DFT results

When a sulfur-on-oxygen substitution in monoclinic ZrO2 (P21/c) (charge -1, spin 1/2, on the O site with 3 Zr at a mean 2.09 Å, about C1 symmetry, nucleus: Zr with 7 O at 2.07 to 2.28 Å, 3.17 Å from the atom with the most spin) is calculated with PBEsol on HSE06 geometries (remark: hardly checked against measurements for such a metal; much of the isotropic part may be the PAW potential's error; the isotropic part is numerically unsure by about 3 MHz; the orbital term is left out, and may be large; the isotropic part lacks core polarization), the isotropic ⁹¹Zr HFCC is 22.4 MHz.